Simulation summary

HSE run on Sb2CrS6 (C2/m) finished: magnetic moment = 0.28 μB per atom
HSE run on FeBi2 (1 0 1) surface (I4/mcm), 6.5 Å thin film finished: magnetic moment = 0.98 μB per atom
HSE run on η-Mn3N2 (1 0 1) surface (I4/mmm), 8.2 Å thin film (remark: not the ground state) finished: magnetic moment = 2.47 μB per atom
r²SCAN run on Fe3Co2Ni5 (P2/m) finished: magnetic moment = 1.56 μB per atom
r²SCAN run on VMnFeAl (1 1 0) surface (F-43m), 4.0 Å thin film (remark: doubtful) finished: magnetic moment = 0.75 μB per atom
r²SCAN+rVV10 run on K2MnH6 (1 1 0) surface (Fm-3m), 8.6 Å thin film finished: magnetic moment = 0.33 μB per atom
r²SCAN run on Cr2Ru4BeSn (P4/mmm) finished: magnetic moment = 0.32 μB per atom
HSE run on ScHfRuCo (P4mm), (110) surface, 4.5 Å film finished: magnetic moment = 0.52 μB per atom
HSEsol run on CoPtNi2 (P4mm) finished: magnetic moment = 1.00 μB per atom
LDA run on FeCo5 (10-10) surface (P-62m), 11.1 Å thin film finished: magnetic moment = 1.74 μB per atom
PBEsol+SOC run on CrMn2Co (P4/mmm), (110) surface, 4.0 Å film (remark: doubtful) finished: magnetic moment = 1.09 μB per atom
LDA run on Ti2Pt3Zn (C2/m), (100) surface, 12.3 Å film finished: magnetic moment = 0.00 μB per atom
r²SCAN run on FrRbMnF6 (F-43m) finished: magnetic moment = 0.33 μB per atom
AM05 run on Co2Ni3Al2 (C2/m) finished: magnetic moment = 0.42 μB per atom
GGA-PBEsol run on Ta4Cr (1 0 0) surface (I4/m), 3.6 Å thin film finished: magnetic moment = 0.65 μB per atom
LDA run on CrAl, film, in (110) orientation,, about 11 Å thick, with gallium in place of the outermost aluminum (remark: doubtful) finished: magnetic moment = 0.22 μB per atom
HSE12 run on SrMnGe (P4/nmm) finished: magnetic moment = 1.35 μB per atom
GGA-PBEsol run on RhNi5Cu6 (0 0 1) surface (P2/m), 6.1 Å thin film finished: magnetic moment = 0.21 μB per atom
rVV10 run on PuSe (Fm-3m) finished: magnetic moment = 2.90 μB per atom
GGA-PBEsol run on MnFe6Ga (P-6m2) (remark: doubtful) finished: magnetic moment = 0.73 μB per atom
MVS run on VCo4Ga3, (100) film, about 8 Å thick ({110} on the underlying cubic axes) (remark: doubtful) finished: magnetic moment = 0.24 μB per atom
r²SCAN run on TaCrB4 (11-20) surface (P6/mmm), 7.6 Å thin film finished: magnetic moment = 0.24 μB per atom
HSE12s run on FeCo3Ni8 (P-31m) finished: magnetic moment = 1.44 μB per atom
LDA run on PdNi3 (11-20) surface (R-3m), 5.1 Å thin film finished: magnetic moment = 0.62 μB per atom